Calculated properties

Within MS0, Mg$_2$Zn$_5$CdSe$_8$ (P$\bar{4}$2m) (middle pair) (remark: doubtful: it includes the strain energy of another functional's geometry) is found to have an interaction energy of the pair (negative for attraction) of -0.107 eV.
Al$_{12}$GeP$_7$As$_2$Sb$_2$ (P1) (middle pair) was studied in r²SCAN (remark: doubtful: the reference from which the result counts may be unsound), where its interaction energy of the pair (negative for attraction) equals 0.100 eV.
La$_3$MnRu$_5$Sb$_6$ (Cmm2) (close pair) was studied in r²SCAN (remark: doubtful: the cell, or its vacuum, may be too small for this result), where its interaction energy of the pair (negative for attraction) equals 0.076 eV.
Ta$_4$Ir$_4$Al$_7$Pb (Fmm2) (close pair) was studied in CHGNet 0.3.0 (machine-learned potential), where its interaction energy of the pair (negative for attraction) equals -0.375 eV.